DFT results

Crystal  Symmetry  Method  Result
lanthanum silver oxysulfide  P4bm, No. 100  r2SCAN meta-GGA  rms displacement of Ag along c at 298 K 0.139 angstrom; rms vibrational amplitude of silver in a direction perpendicular to c at 298 K 0.165 angstrom; rms displacement of La along c at 298 K 0.085 angstrom; rms vibrational amplitude of lanthanum in a direction perpendicular to c at 298 K 0.077 angstrom; rms displacement of O along c at 298 K 0.099 angstrom; rms vibrational amplitude of oxygen in a direction perpendicular to c at 298 K 0.081 angstrom
Sr2SiO3Cl2  I4/m, No. 87  r2SCAN meta-GGA  rms displacement of Cl along c at 298 K 0.186 angstrom; rms vibrational amplitude of chlorine in a direction perpendicular to c at 298 K 0.135 angstrom
Ca2MgAs2  Cmc21, No. 36  r²SCAN+rVV10  u_rms(Ca) along a at 298 K 0.099 angstrom; root mean square displacement (RMSD) of Ca along the crystallographic b axis at 298 K 0.109 angstrom; rms displacement of Ca along c at 298 K 0.115 angstrom; u_rms(Mg) along a at 298 K 0.090 angstrom; root mean square displacement (RMSD) of Mg along the crystallographic b axis at 298 K 0.099 angstrom; rms displacement of Mg along c at 298 K 0.109 angstrom
BaPt2P3  P21/c, No. 14  r2SCAN meta-GGA  u_rms(Ba) along a at 298 K 0.118 angstrom; root mean square displacement (RMSD) of Ba along the crystallographic b axis at 298 K 0.180 angstrom; rms displacement of Ba along c at 298 K 0.112 angstrom; u_rms(Pt) along a at 298 K 0.084 angstrom; root mean square displacement (RMSD) of Pt along the crystallographic b axis at 298 K 0.076 angstrom; rms displacement of Pt along c at 298 K 0.093 angstrom
YAgTeS  R-3m, No. 166  r²SCAN+rVV10  rms displacement of Ag along c at 298 K 0.129 angstrom; rms vibrational amplitude of silver in a direction perpendicular to c at 298 K 0.155 angstrom; rms displacement of Y along c at 298 K 0.100 angstrom; rms vibrational amplitude of yttrium in a direction perpendicular to c at 298 K 0.100 angstrom; rms displacement of Te along c at 298 K 0.093 angstrom; rms vibrational amplitude of tellurium in a direction perpendicular to c at 298 K 0.113 angstrom
BaIr2P2  I4/mmm, No. 139  r2SCAN meta-GGA  rms displacement of Ba along c at 298 K 0.101 angstrom; rms vibrational amplitude of barium in a direction perpendicular to c at 298 K 0.101 angstrom; rms displacement of Ir along c at 298 K 0.095 angstrom; rms vibrational amplitude of iridium in a direction perpendicular to c at 298 K 0.058 angstrom; rms displacement of P along c at 298 K 0.084 angstrom; rms vibrational amplitude of phosphorus in a direction perpendicular to c at 298 K 0.074 angstrom
Gd2HfO5  C2/c, No. 15  r2SCAN meta-GGA  u_rms(Gd) along a at 298 K 0.068 angstrom; root mean square displacement (RMSD) of Gd along the crystallographic b axis at 298 K 0.081 angstrom; rms displacement of Gd along c at 298 K 0.077 angstrom; u_rms(Hf) along a at 298 K 0.067 angstrom; root mean square displacement (RMSD) of Hf along the crystallographic b axis at 298 K 0.061 angstrom; rms displacement of Hf along c at 298 K 0.069 angstrom
Mo2Te3Se  P3m1, No. 156  r²SCAN+rVV10  rms displacement of Mo along c at 298 K 0.070 angstrom; rms vibrational amplitude of molybdenum in a direction perpendicular to c at 298 K 0.075 angstrom; rms displacement of Te along c at 298 K 0.076 angstrom; rms vibrational amplitude of tellurium in a direction perpendicular to c at 298 K 0.080 angstrom; rms displacement of Se along c at 298 K 0.076 angstrom; rms vibrational amplitude of selenium in a direction perpendicular to c at 298 K 0.083 angstrom
Ca3ZnON2  P4/mmm  r2SCAN meta-GGA  rms displacement of N along c at 298 K 0.080 angstrom; rms vibrational amplitude of nitrogen in a direction perpendicular to c at 298 K 0.083 angstrom
RbBa2(N3)5  P2/c, No. 13  r2SCAN meta-GGA  u_rms(N) along a at 298 K 0.160 angstrom; root mean square displacement (RMSD) of N along the crystallographic b axis at 298 K 0.151 angstrom; rms displacement of N along c at 298 K 0.150 angstrom
Sr2LaSbO6  R-3  r2SCAN meta-GGA  rms displacement of O along c at 298 K 0.123 angstrom; rms vibrational amplitude of oxygen in a direction perpendicular to c at 298 K 0.107 angstrom
MgCd7O8  P3m1, No. 156  r2SCAN meta-GGA  rms displacement of Mg along c at 298 K 0.103 angstrom; rms vibrational amplitude of magnesium in a direction perpendicular to c at 298 K 0.095 angstrom; rms displacement of Cd along c at 298 K 0.125 angstrom; rms vibrational amplitude of cadmium in a direction perpendicular to c at 298 K 0.110 angstrom; rms displacement of O along c at 298 K 0.122 angstrom; rms vibrational amplitude of oxygen in a direction perpendicular to c at 298 K 0.107 angstrom
hexagonal lanthanum trichloride  -  r²SCAN+rVV10  rms displacement of La along c at 298 K 0.087 angstrom; rms vibrational amplitude of lanthanum in a direction perpendicular to c at 298 K 0.101 angstrom; rms displacement of Cl along c at 298 K 0.108 angstrom; rms vibrational amplitude of chlorine in a direction perpendicular to c at 298 K 0.111 angstrom
zirconium nitride fluoride  P21/c, No. 14  r2SCAN meta-GGA  u_rms(F) along a at 298 K 0.084 angstrom; root mean square displacement (RMSD) of F along the crystallographic b axis at 298 K 0.111 angstrom; rms displacement of F along c at 298 K 0.114 angstrom
Ba4In2Se2S5  P4/mbm, No. 127  r²SCAN+rVV10  rms displacement of Ba along c at 298 K 0.108 angstrom; rms vibrational amplitude of barium in a direction perpendicular to c at 298 K 0.109 angstrom; rms displacement of In along c at 298 K 0.088 angstrom; rms vibrational amplitude of indium in a direction perpendicular to c at 298 K 0.114 angstrom; rms displacement of Se along c at 298 K 0.111 angstrom; rms vibrational amplitude of selenium in a direction perpendicular to c at 298 K 0.125 angstrom
RbBa2BiO5  Immm, No. 71  r2SCAN meta-GGA  u_rms(Rb) along a at 298 K 0.179 angstrom; root mean square displacement (RMSD) of Rb along the crystallographic b axis at 298 K 0.152 angstrom; rms displacement of Rb along c at 298 K 0.134 angstrom; u_rms(Ba) along a at 298 K 0.089 angstrom; root mean square displacement (RMSD) of Ba along the crystallographic b axis at 298 K 0.085 angstrom; rms displacement of Ba along c at 298 K 0.076 angstrom
AgNi2VS4  P-42m, No. 111  r2SCAN meta-GGA  rms displacement of Ag along c at 298 K 0.103 angstrom; rms vibrational amplitude of silver in a direction perpendicular to c at 298 K 0.202 angstrom; rms displacement of Ni along c at 298 K 0.180 angstrom; rms vibrational amplitude of nickel in a direction perpendicular to c at 298 K 0.119 angstrom; rms displacement of V along c at 298 K 0.099 angstrom; rms vibrational amplitude of vanadium in a direction perpendicular to c at 298 K 0.097 angstrom
FeBr2·4H2O  P21/c, No. 14  r²SCAN+U+rVV10  u_rms(H) along a at 298 K 0.228 angstrom; root mean square displacement (RMSD) of H along the crystallographic b axis at 298 K 0.249 angstrom; rms displacement of H along c at 298 K 0.197 angstrom; u_rms(Br) along a at 298 K 0.137 angstrom; root mean square displacement (RMSD) of Br along the crystallographic b axis at 298 K 0.169 angstrom; rms displacement of Br along c at 298 K 0.156 angstrom
Ca2TiSnSi2O10  P-1, No. 2  r2SCAN meta-GGA  u_rms(O) along a at 298 K 0.078 angstrom; root mean square displacement (RMSD) of O along the crystallographic b axis at 298 K 0.078 angstrom; rms displacement of O along c at 298 K 0.086 angstrom
ZnNiP2O7  P-1, No. 2  r²SCAN+U  u_rms(P) along a at 298 K 0.061 angstrom; root mean square displacement (RMSD) of P along the crystallographic b axis at 298 K 0.060 angstrom; rms displacement of P along c at 298 K 0.068 angstrom; u_rms(O) along a at 298 K 0.082 angstrom; root mean square displacement (RMSD) of O along the crystallographic b axis at 298 K 0.078 angstrom; rms displacement of O along c at 298 K 0.088 angstrom
Bi2Mo3O12  P21/c  r2SCAN meta-GGA  u_rms(O) along a at 298 K 0.114 angstrom; root mean square displacement (RMSD) of O along the crystallographic b axis at 298 K 0.105 angstrom; rms displacement of O along c at 298 K 0.122 angstrom
CrVO4-type titanium(III) orthophosphate  -  r²SCAN+U  u_rms(Ti) along a at 298 K 0.067 angstrom; root mean square displacement (RMSD) of Ti along the crystallographic b axis at 298 K 0.067 angstrom; rms displacement of Ti along c at 298 K 0.066 angstrom; u_rms(P) along a at 298 K 0.057 angstrom; root mean square displacement (RMSD) of P along the crystallographic b axis at 298 K 0.060 angstrom; rms displacement of P along c at 298 K 0.068 angstrom
Cs3NaCr2O8  P-3m1, No. 164  r2SCAN meta-GGA  rms displacement of O along c at 298 K 0.183 angstrom; rms vibrational amplitude of oxygen in a direction perpendicular to c at 298 K 0.176 angstrom
NbS2F2  P-1  r²SCAN+rVV10  u_rms(Nb) along a at 298 K 0.075 angstrom; root mean square displacement (RMSD) of Nb along the crystallographic b axis at 298 K 0.067 angstrom; rms displacement of Nb along c at 298 K 0.090 angstrom; u_rms(S) along a at 298 K 0.102 angstrom; root mean square displacement (RMSD) of S along the crystallographic b axis at 298 K 0.096 angstrom; rms displacement of S along c at 298 K 0.108 angstrom
BiFe2ScO6  R3, No. 146  r²SCAN+U  rms displacement of Bi along c at 298 K 0.076 angstrom; rms vibrational amplitude of bismuth in a direction perpendicular to c at 298 K 0.078 angstrom; rms displacement of Fe along c at 298 K 0.072 angstrom; rms vibrational amplitude of iron in a direction perpendicular to c at 298 K 0.068 angstrom; rms displacement of Sc along c at 298 K 0.073 angstrom; rms vibrational amplitude of scandium in a direction perpendicular to c at 298 K 0.068 angstrom
Cs2VF6  Cmcm, No. 63  r²SCAN+U  u_rms(Cs) along a at 298 K 0.133 angstrom; root mean square displacement (RMSD) of Cs along the crystallographic b axis at 298 K 0.143 angstrom; rms displacement of Cs along c at 298 K 0.151 angstrom; u_rms(V) along a at 298 K 0.106 angstrom; root mean square displacement (RMSD) of V along the crystallographic b axis at 298 K 0.121 angstrom; rms displacement of V along c at 298 K 0.121 angstrom
BaFeN2  C2/c  r2SCAN meta-GGA  u_rms(Ba) along a at 298 K 0.104 angstrom; root mean square displacement (RMSD) of Ba along the crystallographic b axis at 298 K 0.100 angstrom; rms displacement of Ba along c at 298 K 0.142 angstrom; u_rms(Fe) along a at 298 K 0.080 angstrom; root mean square displacement (RMSD) of Fe along the crystallographic b axis at 298 K 0.096 angstrom; rms displacement of Fe along c at 298 K 0.077 angstrom
AgCrHfS4  Cm, No. 8  r2SCAN meta-GGA  u_rms(Hf) along a at 298 K 0.107 angstrom; root mean square displacement (RMSD) of Hf along the crystallographic b axis at 298 K 0.080 angstrom; rms displacement of Hf along c at 298 K 0.098 angstrom; u_rms(S) along a at 298 K 0.098 angstrom; root mean square displacement (RMSD) of S along the crystallographic b axis at 298 K 0.086 angstrom; rms displacement of S along c at 298 K 0.090 angstrom
Ba2MgBiAs  Cmc21, No. 36  r²SCAN+rVV10  u_rms(Bi) along a at 298 K 0.099 angstrom; root mean square displacement (RMSD) of Bi along the crystallographic b axis at 298 K 0.112 angstrom; rms displacement of Bi along c at 298 K 0.103 angstrom; u_rms(As) along a at 298 K 0.096 angstrom; root mean square displacement (RMSD) of As along the crystallographic b axis at 298 K 0.113 angstrom; rms displacement of As along c at 298 K 0.117 angstrom
CsRbWS4  P21/m, No. 11  r²SCAN+rVV10  u_rms(Cs) along a at 298 K 0.199 angstrom; root mean square displacement (RMSD) of Cs along the crystallographic b axis at 298 K 0.160 angstrom; rms displacement of Cs along c at 298 K 0.152 angstrom; u_rms(Rb) along a at 298 K 0.142 angstrom; root mean square displacement (RMSD) of Rb along the crystallographic b axis at 298 K 0.186 angstrom; rms displacement of Rb along c at 298 K 0.167 angstrom
dipotassium sulfate  Pnma, No. 62  r2SCAN meta-GGA  u_rms(O) along a at 298 K 0.147 angstrom; root mean square displacement (RMSD) of O along the crystallographic b axis at 298 K 0.151 angstrom; rms displacement of O along c at 298 K 0.148 angstrom
Be3(PO4)2·2H2O  C2/c, No. 15  r2SCAN meta-GGA  u_rms(P) along a at 298 K 0.072 angstrom; root mean square displacement (RMSD) of P along the crystallographic b axis at 298 K 0.069 angstrom; rms displacement of P along c at 298 K 0.072 angstrom; u_rms(O) along a at 298 K 0.099 angstrom; root mean square displacement (RMSD) of O along the crystallographic b axis at 298 K 0.099 angstrom; rms displacement of O along c at 298 K 0.103 angstrom